DFT results

m-HfO2(001) between two TaN(001) contacts, mean line of the regular Ta atoms inside the electrode in a stack by PBEsol on r²SCAN geometries (remark: one small model of the interface; the stack has a lower, rebuilt form) -> standard deviation over atoms of the initial-state Ta 4f shift 0.22 eV